CeNiB4 (I4/mmm): theory against experiment

### Lattice constant c
| source | value | notes |
|---|---|---|
| measured | 8.6 Å | 298 K |
| DFT (PBEsol) | 8.53 Å | calculated |
| r2SCAN meta-GGA | 8.572 Å | calculated |

### Lattice constant a
| source | value | notes |
|---|---|---|
| measured | 7.626 Å | 298 K |
| r2SCAN meta-GGA | 7.599 Å | calculated |
| DFT (PBEsol) | 7.544 Å | calculated |